Simulation summary

According to DFT (r2SCAN), BaCaTi2O6 (Amm2) has a largest shear thickness coupling k2 of 22.3 %, a largest clamped film e31f of 2.85 C/m² and a largest harvesting figure of 34.6 GPa.
According to DFT (r2SCAN), CsNdNb2O7 (Pmc21) has a largest shear thickness coupling k2 of 13.0 %, a largest clamped film e31f of 1.05 C/m² and a largest harvesting figure of 4.2 GPa.
According to r²SCAN+rVV10 and r²SCAN, CdSb2 (I4_122) has a largest shear thickness coupling k2 of 0.2 %, a largest clamped film e31f of 0.19 C/m² and a largest harvesting figure of 0.1 GPa.
At the DFT (r2SCAN) level, h-YInO3 shows a largest shear thickness coupling k2 of 0.0 %, a largest clamped film e31f of 0.04 C/m² and a largest harvesting figure of 0 GPa.
According to DFT (r2SCAN), ZnIn2GeN4 (I-42m) has a largest shear thickness coupling k2 of 3.4 %, a largest clamped film e31f of 0.64 C/m² and a largest harvesting figure of 3.7 GPa.
At the r²SCAN+U and HSE06 level, Sr8V6O19 (C2) shows a largest shear thickness coupling k2 of 0.2 %, a largest clamped film e31f of 0.10 C/m² and a largest harvesting figure of 0.04 GPa.
According to r²SCAN+rVV10 and r²SCAN, La3PSe6 (Cmc2_1) has a largest shear thickness coupling k2 of 0.7 %, a largest clamped film e31f of 0.17 C/m² and a largest harvesting figure of 0.27 GPa.
At the DFT (r2SCAN) level, Na2CdGe2S6 (Cc) shows a largest shear thickness coupling k2 of 7.1 %, a largest clamped film e31f of 0.29 C/m² and a largest harvesting figure of 0.98 GPa.
At the DFT (r2SCAN) level, wurtzite BP (P6_3mc) shows a largest shear thickness coupling k2 of 0.2 %, a largest clamped film e31f of 0.19 C/m² and a largest harvesting figure of 0.5 GPa.
At the r²SCAN+rVV10 and r²SCAN level, C12H6N4O2Zn (Pc) shows a largest shear thickness coupling k2 of 3.2 %, a largest clamped film e31f of 0.26 C/m² and a largest harvesting figure of 2.3 GPa.
At the DFT (r2SCAN) level, SrGe6N8 (Imm2) shows a largest shear thickness coupling k2 of 11.5 %, a largest clamped film e31f of 1.05 C/m² and a largest harvesting figure of 6.4 GPa.
According to r²SCAN+U and HSE06, CrMoO4 (I4_1md) has a largest shear thickness coupling k2 of 1.8 %, a largest clamped film e31f of 0.59 C/m² and a largest harvesting figure of 2.2 GPa.